•Ga≡N3 defect near the interface of SiO₂ on polar-face GaN, 0.7 Å into the GaN from interface 1, the Ga face, (0001), of GaN against SiO2, total charge 0, reaction: among the atoms of Ga-Cl + H2O, a step that breaks Ga-O, Ga-O and Ga-Cl and forms Ga-Cl, Ga-O and Ga-O
functional: RPBE
remark: one path at one site in one model; not checked against measurements
reaction energy ΔE_r (E_FS − E_IS): -0.28 eV

trivalent Ge center back-bonded to two Ge atoms and one O atom near the Ge(001)/HfO₂ interface, 0.4 Å into the Ge from interface 2, the lower (001) face of Ge against HfO2, total charge 0, reaction: among the atoms of Ge-H + HF, a step that breaks Ge-H, O-Hf, Hf-O, O-H and Hf-F and forms Ge-F, Hf-O and H-H
functional: r²SCAN
remark: one path at one site in one model; an end point may not be fully relaxed; may include a change elsewhere in the stack; the path dips below its start; not checked against measurements
reaction energy ΔE_r (E_FS − E_IS): 1.10 eV

triply O-backbonded Ge dangling bond near the interface of nitrogen-incorporated GeO₂ on Ge(001), 5.1 Å into the amorphous GeO2 from interface 1, total charge 0, reaction: Ge• + H2O → Ge-OH + H
functional: HISS
remark: one path at one site in one model; the released atom ends up bonded, not free; an end point may not be fully relaxed; the path dips below its end; not checked against measurements
reaction energy ΔE_r (E_FS − E_IS): 0.02 eV

SiO₂/Si(001), Si dangling bond (backed by three Si, a centre of the Pb family) near the interface, 0.9 Å into the Si from interface 1, total charge 0, reaction: Si-Cl + H2O → Si-OH + HCl
functional: HSE06
remark: one path at one site in one model; the products have a lower arrangement; not checked against measurements
reaction energy ΔE_r (E_FS − E_IS): 1.57 eV

Ge3≡Ge• dangling bond near the Al₂O₃/Ge(001) interface, 0.7 Å into the Ge from interface 1, the upper (001) face of Ge against Al2O3, total charge 0, reaction: Ge-H → H in one of that atom's back bonds
functional: r²SCAN
remark: one path at one site in one model; not checked against measurements
reaction energy ΔE_r (E_FS − E_IS): 0.51 eV

vacant O site near the junction of SiO₂ with the (001) surface of Ge, 0.5 Å into the amorphous SiO2 from interface 1, total charge 0, reaction: Si-Ge + H2O → Si-OH + H-Ge
functional: HISS
remark: one path at one site in one model; may include a change elsewhere in the stack; not checked against measurements
reaction energy ΔE_r (E_FS − E_IS): -0.57 eV

•As(Ga2As) dangling bond near the Al₂O₃/GaAs(001) interface with As termination, 1.6 Å into the GaAs from interface 2, the lower As-terminated (001) face of GaAs against Al2O3, total charge 0, reaction: As-H + H2O → As-OH + H2
functional: RPBE
remark: one path at one site in one model; an end point may not be fully relaxed; the path dips below its start; not checked against measurements
reaction energy ΔE_r (E_FS − E_IS): 0.28 eV

a Ga dangling bond (backed by three N) near the interface of SiO2 on the polar faces of Al0.25Ga0.75N, 0.6 Å into the Al0.25Ga0.75N from interface 1, the metal face, (0001), of Al0.25Ga0.75N against SiO2, total charge 0, reaction: among the atoms of Ga• + H2S, a step that breaks Ga-O and S-H and forms Al-S, Ga-O and O-H
functional: r2SCAN+rVV10
remark: one path at one site in one model; not checked against measurements
reaction energy ΔE_r (E_FS − E_IS): -0.16 eV

AsGaIn≡As• centre near the interface of Al₂O₃ on As-terminated In₀.₅Ga₀.₅As(001), 1.4 Å into the In0.5Ga0.5As from interface 2, the lower As-terminated (001) face of In0.5Ga0.5As against Al2O3, total charge 0, reaction: As-H + H2O → As-OH + H2
functional: r²SCAN
remark: one path at one site in one model; an end point may not be fully relaxed; may include a change elsewhere in the stack; the path dips below its start; not checked against measurements
reaction energy ΔE_r (E_FS − E_IS): 1.18 eV

near-interface C dangling bond backed by three Si, Al₂O₃ on 4H-SiC(0001), 0.9 Å into the 4H-SiC from interface 2, the C face, (000-1), of 4H-SiC against Al2O3, total charge +1, reaction: among the atoms of C-H + H on an anion, a step that breaks C-H, C-Al, O-Al and O-H and forms C-H, C-H, O-Al, Al-O, O-Al, Al-H and Al-O
functional: HSE06
remark: one path at one site in one model; not checked against measurements
reaction energy ΔE_r (E_FS − E_IS): 0.95 eV

Si-centred dangling bond with mixed Si₂Ge back-bonding in HfO₂/SiO₂/Si₀.₇₅Ge₀.₂₅(001) strained to Si, 0.4 Å into the Si0.75Ge0.25 from interface 1, the upper (001) face of Si0.75Ge0.25 against SiO2, total charge 0, reaction: Si-H + H2O → Si-OH + H2
functional: HSE06
remark: one path at one site in one model; the molecule starts bonded to another atom; the products have a lower arrangement; not checked against measurements
reaction energy ΔE_r (E_FS − E_IS): 1.56 eV

oxygen vacancy near the a-HfO₂/a-SiO₂ interface, 0.6 Å into the amorphous HfO2 from interface 2, total charge +2, reaction: H in the O vacancy + H on a nearby anion → the vacancy + H2
functional: HISS
remark: one path at one site in one model; may include a change elsewhere in the stack; the reactants have a lower arrangement; the products have a lower arrangement; not checked against measurements
reaction energy ΔE_r (E_FS − E_IS): 0.27 eV

C dangling bond with three Si back bonds near the interface of SiO₂ on 4H-SiC{0001} polar faces, 0.8 Å into the 4H-SiC from interface 2, the C face, (000-1), of 4H-SiC against SiO2, total charge 0, reaction: C-H + H2O → C-OH + H2
functional: HSE06
remark: one path at one site in one model; not checked against measurements
reaction energy ΔE_r (E_FS − E_IS): 2.41 eV

a Si dangling bond (backed by three Si) near the interface of HfSiO4 on Si(001), 0.5 Å into the Si from interface 2, the lower (001) face of Si against HfSiO4, total charge 0, reaction: Si• + H2O → Si-OH + H
functional: r²SCAN
remark: one path at one site in one model; the released atom ends up bonded, not free; an end point may not be fully relaxed; the path dips below its start; the path dips below its end; not checked against measurements
reaction energy ΔE_r (E_FS − E_IS): -0.25 eV

Si3≡Si• dangling bond near the HfO₂/Si(001) interface, 0.6 Å into the Si from interface 1, the upper (001) face of Si against HfO2, total charge 0, reaction: Si-H + HF → Si-F + H2
functional: HISS
remark: one path at one site in one model; an end point may not be fully relaxed; the path dips below its end; not checked against measurements
reaction energy ΔE_r (E_FS − E_IS): -0.40 eV

a regular Al-O bond near the interface of Al2O3 on GaN(0001), 1.1 Å into the amorphous Al2O3 from interface 2, the N face, (000-1), of GaN against Al2O3, total charge 0, reaction: among the atoms of Al-O + HF, a step that breaks Al-O and O-H and forms Al-O and O-H
functional: r2SCAN+rVV10
remark: one path at one site in one model; not checked against measurements
reaction energy ΔE_r (E_FS − E_IS): 0.39 eV